crystal & case & theory & remark & surface stress along the cell's 5.06 Å edge (positive if tensile) [N/m] & surface stress perpendicular to the cell's 5.06 Å edge (positive if tensile) [N/m] & magnitude of the shear surface stress along the cell's 5.06 Å edge [N/m] \\
\hline
a free-standing (210) film of 3 cation layers cut from antipolar orthorhombic (Pbca) Hf0.5Zr0.5O2 & indexed on a 10.0 × 5.2 × 5.1 Å cell, Hf and Zr in alternate planes, bare & r²SCAN+rVV10 & not checked against measurements; it may have no barrier to the lower form; only metastable & -1.79 & 3.73 & 0.00 \\